Computed values

Zr2Cd5S4Cl10 (space group P2) by a calculation of effective masses (r2SCAN on HSE06+D3's structure, without spin-orbit coupling) (remark: or more) → heaviest principal electron mass 50 m_e, maximum eigenvalue of the hole effective-mass tensor 50 m_e